Within B3LYP-D4/C-PCM with 12 explicit outer waters, aqueous [MoO2(C6H5O3)(OH)(H2O)] (octahedral, singlet, ligand bound by 1 carbonyl O and 1 phenolic O; ligand, in any protonation state: maltolate) is found to have a number of H-bonds accepted from outer-shell waters of 3.